Simulation summary

A Hf atom (in C2H7HfNO; bonded to O and N, and to 3 O of the surface) of the adsorbed product of the step (O)2Hf(NMe2)2* + H2O → (O)2Hf(NMe2)(OH)* + HNMe2 (earlier: Hf(NMe2)4 binds at O-H and loses NMe2 as HNMe2, then the grafted group loses NMe2 as HNMe2 to another O-H) on HfO₂(1̄11) (monoclinic, hydroxylated, 2.3 terminal OH nm⁻² + 2.3 bridging OH nm⁻²) (adsorbed at an areal density of 0.76/nm²) was studied in PBEsol ΔSCF on r2SCAN+rVV10 geometries (remark: its lab check passed, but had no case like this; the product may have lower forms; less sure for a transition metal in a compound), where its XPS chemical shift of Hf 4f7/2 from the substrate component equals -0.34 eV.
Within HSE06 ΔSCF on r2SCAN+rVV10 geometries, a Hf atom (in C8H20HfO4; bonded to 4 O, and to O of the surface) of reacted Hf(OEt)4 (split into C6H15HfO3 (on O) and C2H5O (on Si)) on amorphous SiO₂ surface at a coverage of 4.1 OH per nm² (adsorbed at an areal density of 0.34/nm²) (remark: not checked against measurements; one small patch, and a learned potential made the glass; the surface is metastable, as it has a lower form; other products may be lower; less sure for a transition metal in a compound) is found to have a core-level Hf 4f7/2 binding-energy shift (relative to Hf bonded to 4 O in gaseous Hf(OEt)4) of -0.10 eV.